r2SCAN+rVV10 run on AuAsSe (space group P2_1/c) finished: volume per atom = 23.9 Å³/atom
DFT (r2SCAN) run on Zr3Ni4As4 (space group Pm) finished: volume per atom = 16.1 Å³/atom